{"formula": "In₆AlSb₇", "sg": "P1", "case": "Vac_In⁰ center (site 4 of 6), relative to the pure elements, supercell of 28 atoms", "xc": "OFR2", "remark": "doubtful: it includes the strain energy of another functional's geometry", "energy of formation [eV]": 2.7}
{"formula": "Ti3Co5B2", "sg": "P4/mbm", "case": "neutral Co-on-B antisite, 40-atom cell, from the pure elements", "xc": "r2SCAN+rVV10", "remark": "doubtful", "energy of formation [eV]": 2.2}
{"formula": "HfRhNi2", "sg": "P4/mmm", "case": "neutral Hf vacancy, 32-atom cell, from the pure elements", "xc": "r2SCAN+rVV10", "energy of formation [eV]": 5.3}
{"formula": "SnZnSeTe", "case": "Vac_Zn⁰ center in a sheet, relative to the pure elements, supercell of 36 atoms", "xc": "DFT (PBEsol)", "energy of formation [eV]": 1.5}
{"formula": "ordered Hf₀.₈Zr₀.₂S₁.₈Se₀.₂", "sg": "P3m1", "case": "Sᵢ⁰ center, relative to the pure elements, supercell of 45 atoms", "xc": "SevenNet-l3i5+D3(BJ) (machine-learned potential)", "energy of formation [eV]": 1.2}
{"formula": "PtAu3Ag4", "sg": "P-1", "case": "neutral Pt vacancy, 32-atom cell, from the pure elements", "xc": "r2SCAN meta-GGA", "energy of formation [eV]": 1.1}
{"formula": "Sn3Ge9Si2", "sg": "P1", "case": "neutral Si-on-Sn antisite (site 1 of 3), 28-atom cell, from the pure elements", "xc": "DFT-LDA", "remark": "doubtful: it includes the strain energy of another functional's geometry", "energy of formation [eV]": 0.1}
{"formula": "Sc₁₂TiIn₃", "sg": "P4/mmm", "case": "Sc_In⁰ center (site 2 of 2), relative to the pure elements, supercell of 32 atoms", "xc": "r2SCAN+rVV10", "energy of formation [eV]": 1.9}
{"formula": "Ca2Pt3Zn", "sg": "R-3m", "case": "neutral H interstitial, 24-atom cell, from the pure elements", "xc": "PET-OMat-S (machine-learned potential)", "energy of formation [eV]": 0.1}
{"formula": "ordered Sc₂In₀.₅Ga₀.₅N", "sg": "P-6m2", "case": "Nᵢ⁰ center, relative to the pure elements, supercell of 32 atoms", "xc": "DFT (PBEsol)", "energy of formation [eV]": -0.6}
{"formula": "Pd₆Au₅Al", "sg": "Immm", "case": "Vac_Au⁰ center (site 2 of 3), relative to the pure elements, supercell of 24 atoms", "xc": "optPBE-vdW", "remark": "doubtful: it includes the strain energy of another functional's geometry", "energy of formation [eV]": 1.3}
{"formula": "Pt5AuZn2", "sg": "Pbam", "case": "neutral Au-on-Pt antisite (site 1 of 3), 32-atom cell, from the pure elements", "xc": "r2SCAN meta-GGA", "energy of formation [eV]": 0.2}
{"formula": "Ba₃ScFe₂O₉", "sg": "P-3m1", "case": "Vac_Ba⁰ center (site 1 of 2), relative to the pure elements, supercell of 30 atoms", "xc": "DFT (PBEsol)", "energy of formation [eV]": 8.1}
{"formula": "Hf5IrGa2", "sg": "Fmmm", "case": "neutral Xe interstitial, 32-atom cell, from the pure elements", "xc": "DFT (PBEsol)", "energy of formation [eV]": 7.3}
{"formula": "MgLaCu", "sg": "P-62m", "case": "La_Cu⁰ center (9-fold site), relative to the pure elements, supercell of 27 atoms", "xc": "vdW-DF-cx", "remark": "doubtful: it includes the strain energy of another functional's geometry", "energy of formation [eV]": 1.0}
{"formula": "Ca₃YNi₈", "sg": "Cm", "case": "Y_Ca⁰ center (next to 3 Ca, 12 Ni and 1 Y), relative to the pure elements, supercell of 36 atoms", "xc": "r2SCAN+rVV10", "energy of formation [eV]": -0.8}
{"formula": "Be₁₂Mo", "sg": "I4/mmm", "case": "Be_Mo⁰ center, Mo-rich limit, 52-atom supercell", "xc": "HSE06 hybrid DFT", "remark": "doubtful: it includes the strain energy of another functional's geometry", "energy of formation [eV]": 3.0}
{"formula": "Cd8S3Se5", "sg": "P3m1", "case": "neutral Se interstitial, 48-atom cell, from the pure elements", "xc": "r2SCAN meta-GGA", "energy of formation [eV]": 1.4}
{"formula": "Hf₂NiAl₃", "sg": "R-3m", "case": "Vac_Ni⁰ center, relative to the pure elements, supercell of 24 atoms", "xc": "DFT (PBEsol)", "energy of formation [eV]": 2.6}
{"formula": "Cs₂SrMgBi₂", "sg": "P-4m2", "case": "Sr_Cs⁰ center, relative to the pure elements, supercell of 24 atoms", "xc": "AM05", "remark": "doubtful: it includes the strain energy of another functional's geometry", "energy of formation [eV]": 0.4}
{"formula": "Rh6PtGa", "sg": "C2/m", "case": "neutral Ga-on-Pt antisite, 32-atom cell, from the pure elements", "xc": "optB88-vdW", "remark": "doubtful: it includes the strain energy of another functional's geometry", "energy of formation [eV]": -1.2}
{"formula": "BaMgGa₃", "sg": "I-4m2", "case": "Bᵢ⁰ center, relative to the pure elements, supercell of 25 atoms", "xc": "r2SCAN meta-GGA", "energy of formation [eV]": 2.0}
{"formula": "Fe₇CoB₄", "sg": "Amm2", "case": "Co_B⁰ center, relative to the pure elements, supercell of 36 atoms", "xc": "HSE06 hybrid DFT", "remark": "doubtful: it includes the strain energy of another functional's geometry", "energy of formation [eV]": 1.6}
{"formula": "RbGaSbH", "sg": "P3m1", "case": "Ga_Sb⁰ center, relative to the pure elements, supercell of 36 atoms", "xc": "HSE06 hybrid DFT", "remark": "doubtful: it includes the strain energy of another functional's geometry", "energy of formation [eV]": 1.6}
{"formula": "Ca₂Pt₄ZnSn₃", "sg": "P-4m2", "case": "Vac_Sn⁰ center (4-fold site), relative to the pure elements, supercell of 30 atoms", "xc": "MACE-MPA-0 (machine-learned potential)", "energy of formation [eV]": 2.3}
{"formula": "Ti₄Co₃Pd", "sg": "R-3m", "case": "Vac_Co⁰ center (14-fold site), relative to the pure elements, supercell of 32 atoms", "xc": "DFT (PBEsol)", "energy of formation [eV]": 1.2}
{"formula": "ZrNiInSe₃", "sg": "Cmcm", "case": "Vac_Zr⁰ center, relative to the pure elements, supercell of 36 atoms", "xc": "DFT (PBEsol)", "energy of formation [eV]": 4.5}
{"formula": "SrMgCu10", "sg": "Pmmm", "case": "neutral Cu interstitial, 24-atom cell, from the pure elements", "xc": "DFT (PBEsol)", "remark": "doubtful: a reported test of magnetic order or of stability may not show what is said of it", "energy of formation [eV]": 0.2}
{"formula": "ordered TiMoS₃.₅Te₀.₅", "sg": "P3m1", "case": "Vac_S⁰ center (site 4 of 7), relative to the pure elements, supercell of 36 atoms", "xc": "HSE06+D3(BJ)", "remark": "doubtful: it includes the strain energy of another functional's geometry", "energy of formation [eV]": 4.1}
{"formula": "ordered Ta₀.₅Nb₀.₅WCo₄", "sg": "P3m1", "case": "Vac_W⁰ center (next to 12 Co, 1 Nb and 3 Ta), relative to the pure elements, supercell of 36 atoms", "xc": "SevenNet-0 (machine-learned potential)", "energy of formation [eV]": 2.7}
{"formula": "NbRu₄CuAl₄", "sg": "Amm2", "case": "Vac_Al⁰ center (next to 2 Cu and 6 Ru), relative to the pure elements, supercell of 40 atoms", "xc": "SevenNet-0 (machine-learned potential)", "energy of formation [eV]": 3.1}
{"formula": "La₆P₅S", "sg": "C2/m", "case": "Vac_P⁰ center (site 3 of 3), relative to the pure elements, supercell of 36 atoms", "xc": "r2SCAN+SOC", "remark": "doubtful: it includes the strain energy of another functional's geometry", "energy of formation [eV]": 3.9}